Simulation summary

Formula	Symmetry	System	Functional	Remark	Result
NiCr4InSe8	#119	substitutional As impurity at the Se site (AsSe) (next to 3 Cr and 1 Ni), on 1 of 16 sublattice sites	DFT (PBEsol)	doubtful	density of states within about 0.4 eV of the Fermi level 0.404 states/eV per atom; spin polarisation near the Fermi level 52.19 %; net spin moment of the cell 20.91 μB; largest spin moment on one atom 2.843 μB
Y12In3Al	P4/mmm	Tl substituting for In (site 2 of 2), 1 in 6	DFT (r2SCAN)	-	density of states within about 0.4 eV of the Fermi level 1.183 states/eV per atom
TiNbV	P4/nmm	neutral Nb vacancy, 24-atom cell	r2SCAN+D3(BJ)-ATM	-	density of states within about 0.4 eV of the Fermi level 1.370 states/eV per atom
GeSi8C	Imm2	P substituting for Si (site 5 of 8), 1 in 40	GFN1-xTB (tight binding)	-	density of states within about 0.4 eV of the Fermi level 0.168 states/eV per atom
Al7Cu	#123	-	DFT (PBEsol)	doubtful	density of states within about 0.4 eV of the Fermi level 0.356 states/eV per atom
AuPdCa2	#65	-	vdW-DF3-opt1	-	density of states within about 0.4 eV of the Fermi level 0.448 states/eV per atom
Pt3Nb2S8Se2	#164	neutral Pt-site vacancy (VPt) (next to 6 Se), 45 atoms per supercell	r2SCAN+D3(BJ)	doubtful: the cells may differ in a second way, such as a distortion that only some of them made, so their differences needn't come from the stated change	density of states within about 0.4 eV of the Fermi level 0.294 states/eV per atom
Ge8SiC	#44	-	r2SCAN+rVV10	-	density of states within about 0.4 eV of the Fermi level 0.071 states/eV per atom